Computed values

formula; symmetry; case; method; remark; minimum Xe ion energy to give the threshold recoil (for any lasting damage) [eV]; minimum electron energy to give the threshold recoil (for any lasting damage) [keV]
BN; -; B primary knock-on atom (PKA), hexagonal BN structure, bonded to 3 N, 192-atom cell at 0 K, at r2SCAN+rVV10's lattice, kicked about 3° off [10-10], 59° from pointing at a bonded neighbour, on a line that passes 0.1 Å from the N atom 2.9 Å ahead; r2SCAN molecular dynamics; "not checked against measurements; from the kinematics of one head-on collision with a free atom"; 229; 254
GaP; F-43m; Ga primary knock-on atom (PKA), 4-fold coordinated by P, 144 atoms in the cell, 0 K, knock-on direction ≈3° from [-1-1-1] and 68° from an outward bond vector, P atom 4.0 Å ahead and 2.1 Å off that line; r2SCAN molecular dynamics; "not checked against measurements; from the kinematics of one head-on collision with a free atom"; 10.5; 244
SiC; P6_3mc; C primary knock-on atom (PKA), polytype 4H, PKA site: one of the inequivalent sites, coordination: 4 Si, cell: 192 atoms, 0 K, recoil angle: ~3° to [000-1] and 3° to a bonded neighbor's direction, impact parameter: 0.1 Å to Si at 1.9 Å along the recoil axis; r2SCAN molecular dynamics; "not checked against measurements; from the kinematics of one head-on collision with a free atom"; 303; 373
AlN; P6_3mc; Al primary knock-on atom (PKA), B4 (wurtzite) structure, knock-on atom with 4 bonds to N, 192-atom box at 0 K, knock-on direction [-0.73 1 -0.27 -0.28], 43° from aiming at a first neighbour, N atom at forward distance 3.5 Å and lateral offset 1.0 Å; r2SCAN molecular dynamics; "not checked against measurements; from the kinematics of one head-on collision with a free atom"; 150; 641
MoS2; -; Mo primary knock-on atom (PKA), polytype 2H, knock-on atom with 6 bonds to S, 150-atom box at 0 K, r2SCAN+rVV10 cell parameters, knock-on direction roughly 3° from [-1010] and 38° away from heading toward a bonded neighbor, S atom 1.9 Å ahead lying 1.5 Å off the launch axis; r2SCAN molecular dynamics; "not checked against measurements; from the kinematics of one head-on collision with a free atom"; 42.0; 936